Calculated properties

[r2SCAN+rVV10] lone rhodium adatom on monolayer MoTe₂: distance to the nearest Te atom (at its lowest site) = 2.49 Å, height above the clean surface's outermost atom (at its lowest site) = 1.20 Å, Bader charge (at its lowest site) = -0.24 e, magnitude of its Hirshfeld spin moment (at its lowest site) = 0.53 μB